Computed values

tetragonal AuAg4 (I4/m); LDA; E_f: -0.04 eV per atom
monoclinic Mg2Nb2Se7 (C2/m); HSE06; E_f: -0.81 eV per atom
orthorhombic Ca2C3 (Pnnm); r2SCAN; E_f: -0.32 eV per atom
orthorhombic ordered Sn0.5Ge0.25Si0.25 (I212121); HSE06 (remark: doubtful: it includes the strain energy of another functional's geometry); E_f: 0.10 eV per atom
Zr2NiIn (P4/mmm); PBEsol; E_f: -0.36 eV per atom
monoclinic Sn3Se2Te (C2/c); r2SCAN+rVV10; E_f: -0.37 eV per atom
Na5LiO6 (Cm); r2SCAN+D3(BJ) (remark: doubtful: it includes the strain energy of another functional's geometry); E_f: -1.25 eV per atom
MgZn3Se2Te2 (Cm); PET-OMAD-S (machine-learned potential); E_f: -0.65 eV per atom
tetragonal Pt5SiP (P4/mmm); r2SCAN+rVV10; E_f: -0.34 eV per atom
monoclinic Sn3Zn3Te5Se (Cm); r2SCAN+rVV10; E_f: -0.33 eV per atom
rhombohedral ordered Cd0.25Hg0.75S0.75Te0.25 (R3m); PBEsol; E_f: -0.26 eV per atom
monoclinic B4As3P (Cm); LDA; E_f: -0.12 eV per atom